Computed values

polar orthorhombic (Pca21) HfO2 with Si on 6.25% of the cation sites, (001) film at -3% biaxial strain, one quasi-random Hf30Si2O64 cell, uniform polarization reversal with oxygen crossing the cation planes, through Pbcm by r²SCAN+rVV10 (remark: this method missed its lab check; real films switch at far lower fields) => ideal coercive field from the steepest point of the switching energy profile, forward 25.6 MV/cm, intrinsic Ec from the steepest slope of the path (backward) 25.9 MV/cm
hydrogenated amorphous silicon carbide (SiC:H) with 42% H (modelled as Si40C44H60), reaction Si-CH3 + HF → Si-F + CH4 of one molecule with one Si-CH3 bond, at one 1.88 Å bond picked as typical, with the attacked Si bonded to 4 C, and the leaving C to 3 H and 1 Si at angles of 106°, 108° and 120° to the bond by r²SCAN+rVV10 (remark: this method missed its lab check on reaction energies; the glass is a bond-switching model) => overall reaction energy from the separated molecule and glass to the reacted glass and gaseous by-product (negative if exothermic) -1.72 eV